Sc2GaBi3 intermetallic (space group P-6m2), biaxially strained by -1.5% in the (11-20) plane / PBE / strain perpendicular to the (11-20) plane 2.575 %
ordered InP0.5Sb0.5 (space group R3m), biaxially strained by -0.8% in the (11-20) plane / PBEsol / strain perpendicular to the (11-20) plane 0.630 %
magnesium cadmium mercury selenide (MgCdHgSe3) (space group P3m1), biaxially strained by +1.6% in the (11-20) plane / r2SCAN / strain perpendicular to the (11-20) plane -1.512 %
TiMoRu6 intermetallic (space group P-6m2), biaxially strained by +1.6% in the (11-20) plane / PBEsol / strain perpendicular to the (11-20) plane -1.490 %
MoB2 (space group P63/mmc), +1.5% biaxial strain in the (11-20) plane / PBEsol / strain perpendicular to the (11-20) plane -0.803 %
Au2CuInSn (space group P3m1), -4.5% biaxial strain in the (11-20) plane / r2SCAN / strain perpendicular to the (11-20) plane 7.211 %
niobium nitride (Nb5N6) (space group P6_3/mcm), biaxially strained by -2% in the (11-20) plane / r2SCAN / strain perpendicular to the (11-20) plane 1.386 %
AlAs2Ga2P (space group P3m1), biaxially strained by -0.75% in the (11-20) plane / r2SCAN / strain perpendicular to the (11-20) plane 0.418 %
Co3Cu intermetallic (space group P-3m1), biaxially strained by +0.75% in the (11-20) plane / PBEsol / strain perpendicular to the (11-20) plane -0.544 %
chromium iron oxide (CrFeO3) (space group R32), biaxially strained by +0.75% in the (11-20) plane / PBE / strain perpendicular to the (11-20) plane -0.684 %
Ti5Ge3 (space group P63/mcm), -2% biaxial strain in the (11-20) plane / PBEsol / strain perpendicular to the (11-20) plane 1.343 %
ordered Hf0.5Zr0.5N (space group P-6m2), biaxially strained by +3% in the (11-20) plane / PBE / strain perpendicular to the (11-20) plane -1.485 %